First-principles data

When a neutral carbon-on-nickel antisite defect in NiCN2 (Cmcm, no. 63) (supercell of 32 atoms) is calculated with HSE06 hybrid DFT (remark: doubtful: the run may have ended in a false, metastable or unconverged electronic or spin state), the calculated widest gap near the Fermi level is 1.663 eV, the calculated gap between filled and empty levels is 1.663 eV and the net spin moment of the cell is 0.000 μB.